[r2SCAN meta-GGA] Sn on Ga's site near the interface of amorphous SiO2 on amorphous InGaZnO4 (model 2), 4.8 Å into the amorphous InGaZnO4 from interface 1, at a site bonded to 5 O (remark: one site in one model; shallow levels aren't counted): stable charge state q for any EF in the a-InGaZnO4 gap = 1 e